clean Ru(0001), reaction Ru(tmm)(CO)3 → C7H5O3Ru* + H* (by C-H scission; Ru(tmm)(CO)3 = tricarbonyl(trimethylenemethane)ruthenium) at a full inhibitor layer of HCOOH (bound by HCOOH → CHO2* + ½ H2; 7.6 per nm²), 1.57 nm² supercell, gas pressure 10 Pa by transition-state theory on optB88-vdW//r2SCAN+rVV10 (remark: not checked against measurements; a higher saddle may lie on the way; an unconfirmed saddle; assumes that the H is carried off; the inhibitors move aside, over an unknown barrier; with estimated vibrations) → log10 of the net rate per site in s⁻¹, ignoring competing reactions (150 °C) -30.8, log10 of the net rate per site in s⁻¹, ignoring competing reactions (250 °C) -25.2, log10 of the net rate per site in s⁻¹, ignoring competing reactions (350 °C) -21.3
self-trapped holes (a peroxide at charge +2) in amorphous In-Ga oxide (In:Ga = 1:2), on atoms within a few Å of an O site at the top of the valence band, originally bonded to In at 2.02 Å, In at 2.08 Å, In at 2.12 Å by HISS (remark: a learned potential made the glass; not checked against measurements, and a related check on crystals missed; a single hole may be bound too weakly; one site in one model) → transition level below conduction band (+2/+1) 1.82 eV, transition level below conduction band (+1/0) 3.02 eV, transition level above valence band (+2/+1) 2.13 eV, transition level above valence band (+1/0) 0.94 eV
amorphous In-Ga oxide (In:Ga = 3:1), O atom (neighbours In at 2.07 Å (which has 6 O), In at 2.15 Å (6 O), In at 2.26 Å (6 O)), defect-free, quenched sample 2 by LAK ΔSCF on r2SCAN geometries (remark: not checked against measurements; a learned potential made the glass) → core-level O 1s binding-energy shift (relative to its element's mean in the defect-free film) -0.74 eV
Ir adatom on free-standing 1L 1H-MoTe2 with one top-face Te atom exchanged for O by r2SCAN+rVV10 (remark: not checked against measurements; may not be converged) → barrier to pass through the sheet from its deepest site 1.63 eV
otherwise clean Si0.5Ge0.5(001)(2×1) of an unrelaxed epilayer lattice-locked to silicon, −2.0% biaxial strain, reaction Ge2H5* → GeH2* + GeH3* (decomposition of an adsorbed fragment; the group's GeH3 moves to a surface Si atom that is two bonds from its site, and its Ge atom bonds to a surface Si atom that is bonded to its site) at the two atoms of one dimer (Si-Ge2H5 and Si-H), 2.36 nm² slab cell by rev-vdW-DF2//r2SCAN+rVV10 (remark: r2SCAN+rVV10 missed its lab check on barriers; one random arrangement of the alloy; the saddle covers only part of the step) → activation barrier 1.93 eV
bixbyite-structure In2O3(111) fluorinated to 3.4 F per nm², ligand transfer F* + BCl3 → Cl* + BFCl2, which hands Cl to a top In atom (originally bonded to 3 O and 3 F), lateral cell area of 1.78 nm² by RPBE//r2SCAN+rVV10 (remark: r2SCAN+rVV10 missed its lab check on barriers; a higher saddle may lie on the way; a lower path may exist; the barrier may be largely the molecule's release from another site) → activation barrier (from the adsorbed state) 1.42 eV, transition-state energy (relative to the separated reactants) 0.91 eV, reverse barrier (from the adsorbed products) 1.47 eV, overall barrier (largest rise from any state to a later one, desorption included) 1.42 eV
single Ga-for-W substitution in the uppermost atomic plane of W(110) by RPBE on rescaled rev-vdW-DF2 geometries (remark: the same calculation in rev-vdW-DF2 missed its lab check on pure metals) → substitution energy (Ga taken from gaseous GaH3 minus 3/2 H2, W returned to solid W) -2.06 eV, segregation energy (from the like site 4.4 Å deep, negative if this site is favored) -1.68 eV
cubic copper (Cu) in Fm-3m, cubic, Co solute–vacancy exchange jump into a neighboring Cu site, hop length 2.53 Å, hop vector (0, 0.5, 0.5) in units of the lattice vectors a, b, c by r2SCAN meta-GGA (remark: not checked against measurements; the saddle point is unconfirmed) → energy barrier 0.75 eV
bare NiAl(110), Cl atom (bonded to Mo, and to Al of the surface; Cl-Mo 2.68 Å, Cl-surface Al 2.25 Å) of intact adsorbed MoOCl4, coverage 1.08 per nm² by r2SCAN on r2SCAN+rVV10 geometries (remark: may be in another magnetic state; at best metastable, as a reacted form is lower) → Bader charge of Cl (ground state) -0.75 e, Bader charge of Cl (with the core hole, counting its charge) -0.10 e, adsorbate's gain of Bader electrons with the core hole (which overstates the charge transfer) 0.56
hydroxyl-terminated α-Al2O3(0001) (15.3 μ-OH/nm²), gain peak (mostly the antisymmetric Si-H stretch of SiH3 bonded to O) in the infrared difference spectrum (after less before, reacting groups only, field normal to the surface, 20 cm-1 line width) of the step O-H* + SiH3(NSi2H6) → O-SiH3* + disilazane, lateral cell size 1.4 nm² by r2SCAN+rVV10 (remark: not checked against measurements; the product may have lower forms) → infrared intensity gained (per cell, as that of one line of the same height) 1.4 km/mol
beta-Si3N4 in P63/m, Au on Si's site, net spin 0 μB at charge -1 and 1 μB at charge -2, in a metastable form at charge -1 by DD-r2SCAN (remark: a lower electronic state was found; such values missed their lab check) → relaxation energy (charge -1, from the geometry of charge -2) 0.69 eV, Huang Rhys factor (charge -1, from the geometry of charge -2) 25, effective phonon energy (charge -1, along the -1/-2 configuration coordinate) 21 meV, relaxation energy (charge -2, from the geometry of charge -1) 0.70 eV, Huang Rhys factor (charge -2, from the geometry of charge -1) 26, effective phonon energy (charge -2, along the -1/-2 configuration coordinate) 20 meV
gas-phase reaction ZrF(OMe)3 → ZrF(OMe)2 + OMe by a collision-limit estimate on ωB97M-V//PBE0-D3(BJ) (remark: not checked against measurements) → log10 of an upper bound on the high-pressure rate constant in s⁻¹ (200 °C) -32.0, log10 of an upper bound on the high-pressure rate constant in s⁻¹ (300 °C) -22.8, log10 of an upper bound on the high-pressure rate constant in s⁻¹ (400 °C) -16.4
gaseous Al(NEtMe2), name: (ethyldimethylamine)aluminium by r2SCAN-D4//ωB97X-D3(BJ) (remark: not checked against measurements) → vertical ionization energy 4.83 eV, adiabatic ionization energy 4.75 eV
hydroxylated monoclinic ZrO2(-111), with 4.5 bridging OH per nm², reaction O-[C6H11]* + Ru(EtCp)2 → O-Ru(EtCp)* + [C6H11]EtCp (Ru(EtCp)2 = bis(ethylcyclopentadienyl)ruthenium) at a full inhibitor layer of 3-hexyne (bound by hexyne + H* → C6H11*; 3.0 per nm²), less one molecule per cell,, 1.33 nm² cell, gas at 10 Pa by transition-state theory on HSE06-D3(BJ)//r2SCAN+rVV10 (remark: not checked against measurements; from a constrained structure, not a true saddle; the reference layer relaxed to a lower form; with estimated vibrations) → log10 of the rate constant of the reaction from the adsorbed state in s⁻¹ (250 °C) -23.1
disordered RuO2 adlayer on Ru(0001) with surface OH coverage of 3.8 per nm² (model of native RuOx on Ru), reaction WF6 → WF5* + F* (with further changes of bonds), lateral cell area: 1.57 nm² by rev-vdW-DF2//r2SCAN+rVV10 (remark: r2SCAN+rVV10 missed its lab check on barriers; its electronic state is in doubt; one patch of a glass that a learned potential made) → transition-state energy (relative to the separated reactants) -0.32 eV
bare Cu(111) versus α-cristobalite SiO2(101) with 4.9 Cl per nm², initial uptake of HfCl4 with no inhibitor, precursor pressure of 10 Pa by transition-state theory on rev-vdW-DF2//r2SCAN+rVV10 (no better than guessing on published processes) (remark: this method missed its lab check on sticking probabilities; first steps on ideal surfaces, not a film's selectivity; the limits are for a further step that takes 1 s or no time; this approach missed its lab check on selectivity) → lower limit of log10 of the uptake rate on Cu(111) over that on chlorinated cristobalite (150 °C) 22.9, lower limit of log10 of the uptake rate on Cu(111) over that on chlorinated cristobalite (250 °C) 16.4, lower limit of log10 of the uptake rate on Cu(111) over that on chlorinated cristobalite (350 °C) 12.0, upper limit of log10 of the uptake rate on Cu(111) over that on chlorinated cristobalite (150 °C) 37.5, upper limit of log10 of the uptake rate on Cu(111) over that on chlorinated cristobalite (250 °C) 33.6, upper limit of log10 of the uptake rate on Cu(111) over that on chlorinated cristobalite (350 °C) 30.8